[SevenNet-0 (machine-learned potential)] Cd2In2AlGaO8 in C2/m: formation energy per atom = -1.75 eV/atom
[DFT (PBE)] Zn5S4Se(010) surface in Cm, 3.8 Å film: electron affinity χ = 2.96 eV
[WC] FeB-type TiSi (remark: doubtful: it includes the strain energy of another functional's geometry): formation energy per atom = -0.82 eV/atom; vs expt.: formation enthalpy -39.2 kcal/mol (298 K)
[DFT (PBEsol)] NbNiAl2 in I-4m2, Ga_Al center (site 2 of 2), 1 in 18: substitutional energy = 0.03 eV